Calculated properties

dicobalt hexacarbonyl tert-butylacetylene adsorbed on bare GaN(10-10) (coverage 0.55 per nm², reacted: 1 of its Co on 1 Ga, 2 of its C on 1 N, 3 of its O on 1 Ga, rearranged, and in the adsorbate 1 C-C and 1 Co-C bonds formed) was studied in r2SCAN+rVV10 (remark: not checked against measurements; other products may be lower), where its reactive adsorption energy from the gas (negative if exothermic) equals -4.72 eV. CF<sub>2</sub> on (2×2)-reconstructed GaAs(100) terminated in As–S bonded pairs (coverage 0.78 per nm², reacted: its C on 1 As and 1 S, inserted into a surface bond, and in the surface 1 As-S bond opened) was studied in rev-vdW-DF2//r2SCAN+rVV10 (remark: not checked against measurements; other products may be lower), where its reactive adsorption energy from the gas (negative if exothermic) equals -1.88 eV.